Simulation summary

clean InN(000-1)-2×2 with In adatoms, reaction NH3(g) → NH2* + H* (dissociative adsorption; NH2 goes to the In adatom and H to the N rest atom) at an adatom and the nearest rest atom (bare In and bare N), 1.30 nm² cell by r²SCAN+rVV10 -> Bader charge of the reacting In atom at the transition state 1.43 e, Bader charge of the reacting H atom at the transition state 0.49 e
Mo(110), with half a layer of O in threefold hollows (2×1), C atom (bonded to H, 2 C and Co; one of 5 alike) of intact adsorbed CoCp(CO)2, coverage 0.89 per nm² by r²SCAN ΔSCF on r²SCAN+rVV10 geometries (remark: not checked against measurements) -> initial-state part of the C 1s shift (relative to C bonded to H, 2 C and Co in gaseous CoCp(CO)2, after adding the adsorbate-free surface's work function) 0.79 eV
t-Hf0.5Zr0.5O2 (101) slab in vacuum (P42/nmc, 3 cation layers), indexed on a 3.6 × 3.6 × 5.2 Å cell, Hf and Zr in alternate planes, with 4 × (O replaced by 2 F) on each face per 45 Å² cell by HSE06 on r²SCAN+rVV10 geometries (remark: not checked against measurements; it may have no barrier to the lower form; only metastable; the k-mesh can miss a band edge) -> EA (bulk band edge, higher-vacuum-level surface) 5.43 eV, EA (bulk band edge, lower-vacuum-level surface) 5.37 eV
H/4H-SiC(0001) at a coverage of one H on every surface Si site, etch step (*C)3Si• + CHF3(g) → (*C)3SiF + CHF2(g) (the dangling bond taking F from CHF3), 0.98 nm² cell by HSE06-D3(BJ)//r²SCAN+rVV10 (remark: this method missed its lab check on barriers; on the hexagonally stacked one of this polytype's two terraces; semilocal DFT tends to lower or remove radicals' barriers) -> activation barrier relative to the adsorbed reactants 1.19 eV, ETS (relative to separated reactants) 1.05 eV, backward barrier from the surface-bound products 2.29 eV, overall barrier height (greatest energy of any state above any preceding one, desorption steps included) 1.19 eV
zinc blende ZnS [F-43m, No. 216], Mg_i migration, path: the lowest for long-range travel, charge +2 by hybrid DFT (HSE06) (remark: not checked against measurements) -> migration energy ΔEm 0.92 eV
the gas-phase silylation Ni(tmeda)Cl2 + SiH2Cl2 → Ni(SiHCl2)(tmeda)Cl + HCl, tmeda: tetramethylethylenediamine by r²SCAN-D4//ωB97X-D3(BJ) (remark: not checked against measurements; spin-contaminated) -> H(TS) − H(separated reactants) at 298 K on the singlet (S = 0) surface 80.8 kJ mol⁻¹
polar orthorhombic ZrO2, Si_i by DD-RSH-CAM (remark: a lower state may be missing; the guest may have taken a host atom's site; this method missed its lab check) -> lowest stable net charge -4 e
polar o-Hf0.75Zr0.25O2 with 3.12% of the cations replaced by Sr and 1.56% of the O sites left vacant as compensation, stress-free, one quasi-random Hf23Zr8SrO63 cell by r²SCAN+rVV10 -> average polar distortion amplitude per anion, measured from the fluorite positions 0.282 Å